DFT results

an adlayer of (CH3)3CN on W(110), 1.78 nm² cell; rev-vdW-DF2; eΦ at an adsorbate coverage of 3.9 per nm²: 3.20 eV; average Bader charge per adsorbate at a coverage of 3.9 nm⁻²: -1.00 e
layer of OH adsorbed on the silicon-terminated (021) face of ZrSi2 (indexed with c < a < b), 0.92 nm² cell; rev-vdW-DF2 (remark: lies above a mixture of thinner and denser layers in rev-vdW-DF2); eΦ at an adsorbate coverage of 6.6 per nm²: 3.79 eV; average Bader charge per adsorbate at a coverage of 6.6 nm⁻²: -0.81 e
single Pd adatom on substrate-free graphene with a Stone-Wales defect, where it lands, in a periodic sheet of 72 atoms; r²SCAN+rVV10; work function of the atom-bearing side: 3.90 eV
Cl-adsorbed Cu(110) (θ = 16.7 Cl/nm², initially adsorbate-free surface), 0.72 nm² cell; rev-vdW-DF2//r²SCAN+rVV10 (remark: a rebuilt layer, which a real surface needn't reach; r2SCAN+rVV10 missed its lab check on level shifts); work function: 5.76 eV; Δφ vs. the unmodified surface: 1.03 eV
Rh on Cu(111) in pseudomorphic registry, 1 monolayer; r²SCAN+rVV10; work function: 5.59 eV; shortest interfacial bond length to substrate Cu: 2.61 Å; average Bader charge of the first-layer atoms: -0.11 e; magnitude of the topmost atomic layer's Hirshfeld magnetic moment per atom (spin only): 0.65 Bohr magnetons; top-layer d-band centroid relative to the Fermi energy: -2.09 eV
Ag on Ir(100) in pseudomorphic registry, 3 monolayers; r²SCAN+rVV10; work function: 4.40 eV; shortest interfacial bond length to substrate Ir: 2.89 Å; average Bader charge of the first-layer atoms: 0.08 e; magnitude of the topmost atomic layer's Hirshfeld magnetic moment per atom (spin only): 0.00 Bohr magnetons; top-layer d-band centroid relative to the Fermi energy: -4.51 eV
adlayer of CH3CH(CH2)CH3 on the Al-terminated (110) surface of Al3Ta, 1.4 nm² cell; rev-vdW-DF2; eΦ at an adsorbate coverage of 2.9 per nm²: 4.43 eV; average Bader charge per adsorbate at a coverage of 2.9 nm⁻²: -0.71 e; eΦ at an adsorbate coverage of 3.6 per nm²: 4.43 eV; average Bader charge per adsorbate at a coverage of 3.6 nm⁻²: -0.71 e; eΦ at an adsorbate coverage of 4.3 per nm²: 4.46 eV; average Bader charge per adsorbate at a coverage of 4.3 nm⁻²: -0.70 e
an adlayer of cod on Al-terminated θ-CuAl2(001), 1.83 nm² cell, cod: 1,5-cyclooctadiene; rev-vdW-DF2 (remark: the surface itself rearranges; a forced packing, past saturation); eΦ at an adsorbate coverage of 3.8 per nm²: 4.23 eV; average Bader charge per adsorbate at a coverage of 3.8 nm⁻²: -1.27 e
Ta on Mo(110) in pseudomorphic registry, 2 monolayers; r²SCAN+rVV10; work function: 5.18 eV; shortest interfacial bond length to substrate Mo: 2.78 Å; average Bader charge of the first-layer atoms: 0.25 e; magnitude of the topmost atomic layer's Hirshfeld magnetic moment per atom (spin only): 0.00 Bohr magnetons; top-layer d-band centroid relative to the Fermi energy: 1.28 eV
Hf on Ta(100) in pseudomorphic registry, 1 monolayer; r²SCAN+rVV10; work function: 3.72 eV; shortest interfacial bond length to substrate Ta: 2.88 Å; average Bader charge of the first-layer atoms: 0.40 e; magnitude of the topmost atomic layer's Hirshfeld magnetic moment per atom (spin only): 0.12 Bohr magnetons; top-layer d-band centroid relative to the Fermi energy: 1.80 eV
SiCl adsorbed on Rh(211), 1.07 nm² cell; rev-vdW-DF2; eΦ at an adsorbate coverage of 0.9 per nm²: 5.32 eV; average Bader charge per adsorbate at a coverage of 0.9 nm⁻²: 0.56 e; eΦ at an adsorbate coverage of 2.8 per nm²: 5.54 eV; average Bader charge per adsorbate at a coverage of 2.8 nm⁻²: 0.56 e; eΦ at an adsorbate coverage of 3.7 per nm²: 5.52 eV; average Bader charge per adsorbate at a coverage of 3.7 nm⁻²: 0.61 e
Si-terminated IrSi(011) bearing a PF3 adlayer (axes b < a < c), 1.57 nm² cell; rev-vdW-DF2; eΦ at an adsorbate coverage of 0.6 per nm²: 5.04 eV; average Bader charge per adsorbate at a coverage of 0.6 nm⁻²: 0.02 e; eΦ at an adsorbate coverage of 1.3 per nm²: 5.12 eV; average Bader charge per adsorbate at a coverage of 1.3 nm⁻²: 0.03 e; eΦ at an adsorbate coverage of 1.9 per nm²: 5.18 eV; average Bader charge per adsorbate at a coverage of 1.9 nm⁻²: 0.03 e
RuAl (Pm-3m), free-standing 1.04 nm thick (100) film, 7 atomic layers, both faces Al-terminated, with 5.6 F atoms/nm² adsorbed in an ordered layer on the top face; PBEsol on rescaled r²SCAN geometries (remark: this method missed its lab check on elements' work functions); electron work function W, mean of the top and bottom sides: 4.69 eV
NH2 adsorbed on Ir(111), 1.03 nm² cell; rev-vdW-DF2; eΦ at an adsorbate coverage of 7.8 per nm²: 2.62 eV; average Bader charge per adsorbate at a coverage of 7.8 nm⁻²: -0.31 e; eΦ at an adsorbate coverage of 9.7 per nm²: 3.12 eV; average Bader charge per adsorbate at a coverage of 9.7 nm⁻²: -0.30 e; eΦ at an adsorbate coverage of 11.6 per nm²: 3.94 eV; average Bader charge per adsorbate at a coverage of 11.6 nm⁻²: -0.29 e
TiSi (Pnma), free-standing 0.5 nm thick (001) film, 8 atomic layers, both faces Si/Ti-terminated and cut 1.13 Å above the next Si/Ti layer; r2SCAN (remark: this method missed its lab check on elements' work functions); work function: 4.09 eV
pseudomorphic W on bare θ-TaN(0001), ending in Ta, 1 monolayer; r²SCAN+rVV10 (remark: the slab's magnetism may be an artefact); work function: 4.98 eV; shortest interfacial bond length to substrate Ta: 2.68 Å; average Bader charge of the first-layer atoms: -0.30 e; magnitude of the topmost atomic layer's Hirshfeld magnetic moment per atom (spin only): 0.00 Bohr magnetons; top-layer d-band centroid relative to the Fermi energy: 0.27 eV
molybdenum disilicide (MoSi2) (I4/mmm, tetragonal), suspended 0.44 nm diameter [001]-oriented nanowire, 9 atoms per repeat, as Mo3Si6; r2SCAN (remark: this method missed its lab check on elements' work functions; partly reconstructed from the ideal cut; magnetic here, unlike the bulk, perhaps spuriously); work function: 4.22 eV
Au (Fm-3m), free-standing 3.06 nm thick (110) film, 21 atomic layers; RPBE on rescaled r²SCAN geometries (remark: this method missed its lab check on elements' work functions); work function: 4.80 eV
F-adsorbed Al(100) (θ = 18.9 F/nm², initially adsorbate-free surface), 1.27 nm² cell; RPBE//r²SCAN+rVV10 (remark: a rebuilt layer, which a real surface needn't reach; r2SCAN+rVV10 missed its lab check on level shifts); work function: 4.61 eV; Δφ vs. the unmodified surface: 0.37 eV
NH overlayer on RhAl(110) with both Al and Rh exposed, 1.01 nm² cell; rev-vdW-DF2 (remark: the surface itself rearranges); eΦ at an adsorbate coverage of 8.9 per nm²: 3.40 eV; average Bader charge per adsorbate at a coverage of 8.9 nm⁻²: -1.34 e; eΦ at an adsorbate coverage of 9.9 per nm²: 3.34 eV; average Bader charge per adsorbate at a coverage of 9.9 nm⁻²: -1.27 e; eΦ at an adsorbate coverage of 11.9 per nm²: 3.13 eV; average Bader charge per adsorbate at a coverage of 11.9 nm⁻²: -1.22 e
bromine adatom layer on the HfN(100) surface exposing both hafnium and nitrogen, 1.03 nm² cell; rev-vdW-DF2 (remark: the surface itself rearranges; at best metastable in rev-vdW-DF2; a forced packing, past saturation; the program warned about an electronic state); eΦ at an adsorbate coverage of 10.7 per nm²: 5.54 eV; average Bader charge per adsorbate at a coverage of 10.7 nm⁻²: -0.49 e
F-adsorbed Ru(0001) (θ = 15.9 F/nm², initially adsorbate-free surface), 0.76 nm² cell; RPBE//r²SCAN+rVV10 (remark: r2SCAN+rVV10 missed its lab check on level shifts); work function: 7.09 eV; Δφ vs. the unmodified surface: 2.29 eV
scandium trialuminide (Al3Sc) (Pm-3m, cubic), suspended 1.3 nm diameter [100]-oriented nanowire, 32 atoms per repeat, as Al24Sc8; PBEsol on rescaled r²SCAN geometries (remark: this method missed its lab check on elements' work functions); work function: 3.87 eV
pseudomorphic Hf/ML-WSe2, where ML denotes a single layer of WSe2, 1 monolayer; r²SCAN+rVV10; work function: 4.25 eV; shortest interfacial bond length to substrate Se: 2.64 Å; average Bader charge of the first-layer atoms: 0.68 e; magnitude of the topmost atomic layer's Hirshfeld magnetic moment per atom (spin only): 0.64 Bohr magnetons; top-layer d-band centroid relative to the Fermi energy: 1.32 eV